{"formula": "a 2-atom W cluster on Si(100)-(2×1), with one H on each dimer atom", "case": "lowest form found, including any reaction with the surface", "xc": "r²SCAN+rVV10", "remark": "this method missed its lab check; it reacts with the surface, and a lower structure may well be missing", "energy per atom relative to the bulk metal [eV]": 3.08, "binding energy per atom against free atoms (positive if bound) [eV]": 5.27}